## an isolated pair of neutral O and Ti atoms, lowest electronic state found, spin-unrestricted
scalar-relativistic r²SCAN results
N_α − N_β at R = 0.125 Å: 0.00
N_α − N_β at R = 0.15 Å: 0.00
N_α − N_β at R = 0.2 Å: 0.00
N_α − N_β at R = 0.25 Å: 0.00
N_α − N_β at R = 0.3 Å: 0.00
N_α − N_β at R = 0.35 Å: 0.00

## an isolated pair of neutral Mn and Ni atoms, lowest electronic state found, spin-unrestricted
scalar-relativistic PBE0 results
remark: unlike r2SCAN's
N_α − N_β at R = 0.5 Å: 5
N_α − N_β at R = 2 Å: 7

## single gas-phase pair of neutral Y and Ru atoms, different orbitals for different spins, lowest state found
scalar-relativistic r²SCAN results
N_α − N_β at R = 0.3 Å: 1
N_α − N_β at R = 0.35 Å: 1
N_α − N_β at R = 0.45 Å: 3
N_α − N_β at R = 0.5 Å: 1
N_α − N_β at R = 0.6 Å: 1
N_α − N_β at R = 0.7 Å: 1

## an isolated pair of neutral Tc and I atoms, lowest electronic state found, spin-unrestricted
scalar-relativistic MP2 results
remark: unlike r2SCAN's
N_α − N_β at R = 1.5 Å: 0.00

## single gas-phase pair of neutral Na and Co atoms, different orbitals for different spins, lowest state found
scalar-relativistic r²SCAN results
N_α − N_β at R = 0.5 Å: 0.00
N_α − N_β at R = 0.6 Å: 0.00
N_α − N_β at R = 0.7 Å: 0.00
N_α − N_β at R = 0.8 Å: 0.00
N_α − N_β at R = 0.9 Å: 0.00
N_α − N_β at R = 1 Å: 0.00

## an isolated pair of neutral H and Ga atoms, lowest electronic state found, spin-unrestricted
scalar-relativistic CCSD(T) results
remark: unlike r2SCAN's
N_α − N_β at R = 0.6 Å: 0.00

## single gas-phase pair of neutral He and V atoms, different orbitals for different spins, lowest state found
scalar-relativistic Hartree-Fock results
remark: unlike r2SCAN's
N_α − N_β at R = 0.07 Å: 7
N_α − N_β at R = 0.2 Å: 3
N_α − N_β at R = 0.25 Å: 3
N_α − N_β at R = 0.3 Å: 3
N_α − N_β at R = 0.4 Å: 3
N_α − N_β at R = 0.45 Å: 3

## single gas-phase pair of neutral Mo and Ba atoms, different orbitals for different spins, lowest state found
scalar-relativistic r²SCAN results
N_α − N_β at R = 1.4 Å: 2
N_α − N_β at R = 2.2 Å: 4

## single gas-phase pair of neutral Ag and Pt atoms, different orbitals for different spins, lowest state found
scalar-relativistic PBE0 results
remark: unlike r2SCAN's
N_α − N_β at R = 0.45 Å: 3

## single gas-phase pair of neutral Cr and Pt atoms, different orbitals for different spins, lowest state found
scalar-relativistic LDA results
remark: unlike r2SCAN's
N_α − N_β at R = 1.2 Å: 2

## single gas-phase pair of neutral Cl and Xe atoms, different orbitals for different spins, lowest state found
scalar-relativistic r²SCAN results
N_α − N_β at R = 0.3 Å: 3
N_α − N_β at R = 0.35 Å: 3
N_α − N_β at R = 0.4 Å: 1
N_α − N_β at R = 0.45 Å: 1
N_α − N_β at R = 0.5 Å: 3
N_α − N_β at R = 0.6 Å: 3

## single gas-phase pair of neutral Ca and Rb atoms, different orbitals for different spins, lowest state found
scalar-relativistic r²SCAN results
N_α − N_β at R = 2 Å: 1
N_α − N_β at R = 2.2 Å: 1
N_α − N_β at R = 2.4 Å: 1
N_α − N_β at R = 2.6 Å: 1
N_α − N_β at R = 2.8 Å: 1
N_α − N_β at R = 3 Å: 1

## single gas-phase pair of neutral Li and Cs atoms, different orbitals for different spins, lowest state found
scalar-relativistic MP2 results
remark: unlike r2SCAN's
N_α − N_β at R = 0.125 Å: 0.00
N_α − N_β at R = 0.15 Å: 0.00
N_α − N_β at R = 0.35 Å: 0.00
N_α − N_β at R = 0.4 Å: 0.00
N_α − N_β at R = 0.8 Å: 0.00
N_α − N_β at R = 0.9 Å: 0.00

## single gas-phase pair of neutral N and Pt atoms, different orbitals for different spins, lowest state found
scalar-relativistic CCSD(T) results
remark: unlike r2SCAN's
N_α − N_β at R = 0.4 Å: 1

## single gas-phase pair of neutral B and Ar atoms, different orbitals for different spins, lowest state found
scalar-relativistic MP2 results
remark: unlike r2SCAN's
N_α − N_β at R = 0.7 Å: 1

## single gas-phase pair of neutral K and Rb atoms, different orbitals for different spins, lowest state found
scalar-relativistic r²SCAN results
N_α − N_β at R = 0.6 Å: 0.00
N_α − N_β at R = 0.7 Å: 0.00
N_α − N_β at R = 0.8 Å: 0.00
N_α − N_β at R = 0.9 Å: 0.00
N_α − N_β at R = 1 Å: 4
N_α − N_β at R = 1.1 Å: 4

## single gas-phase pair of neutral Cr and W atoms, different orbitals for different spins, lowest state found
scalar-relativistic r²SCAN results
N_α − N_β at R = 0.8 Å: 0.00
N_α − N_β at R = 0.9 Å: 0.00
N_α − N_β at R = 1 Å: 0.00
N_α − N_β at R = 1.1 Å: 0.00
N_α − N_β at R = 1.2 Å: 0.00
N_α − N_β at R = 1.3 Å: 0.00

## single gas-phase pair of neutral S and Pd atoms, different orbitals for different spins, lowest state found
scalar-relativistic r²SCAN results
N_α − N_β at R = 1.3 Å: 2
N_α − N_β at R = 1.4 Å: 2
N_α − N_β at R = 1.5 Å: 2
N_α − N_β at R = 1.6 Å: 2
N_α − N_β at R = 1.8 Å: 2
N_α − N_β at R = 2 Å: 2

## single gas-phase pair of neutral Cr and Nb atoms, different orbitals for different spins, lowest state found
scalar-relativistic r²SCAN results
N_α − N_β at R = 0.6 Å: 1
N_α − N_β at R = 0.7 Å: 1
N_α − N_β at R = 0.8 Å: 1
N_α − N_β at R = 0.9 Å: 1
N_α − N_β at R = 1 Å: 1
N_α − N_β at R = 1.1 Å: 1

## single gas-phase pair of neutral Be and Y atoms, different orbitals for different spins, lowest state found
scalar-relativistic CCSD(T) results
remark: unlike r2SCAN's
N_α − N_β at R = 0.2 Å: 1
N_α − N_β at R = 0.25 Å: 1

## single gas-phase pair of neutral Cu and Cs atoms, different orbitals for different spins, lowest state found
scalar-relativistic PBE0 results
remark: unlike r2SCAN's
N_α − N_β at R = 0.6 Å: 2

## single gas-phase pair of neutral H and La atoms, different orbitals for different spins, lowest state found
scalar-relativistic MP2 results
remark: less sure, as one determinant describes the pair poorly; unlike r2SCAN's
N_α − N_β at R = 0.125 Å: 0.00

## an isolated pair of neutral Cd and Hg atoms, lowest electronic state found, spin-unrestricted
scalar-relativistic r²SCAN results
N_α − N_β at R = 1.5 Å: 2
N_α − N_β at R = 1.6 Å: 0.00
N_α − N_β at R = 1.8 Å: 0.00
N_α − N_β at R = 2 Å: 0.00
N_α − N_β at R = 2.2 Å: 0.00
N_α − N_β at R = 2.4 Å: 0.00

## an isolated pair of neutral He and Tc atoms, lowest electronic state found, spin-unrestricted
scalar-relativistic r²SCAN results
N_α − N_β at R = 2.2 Å: 5
N_α − N_β at R = 2.4 Å: 5
N_α − N_β at R = 2.6 Å: 5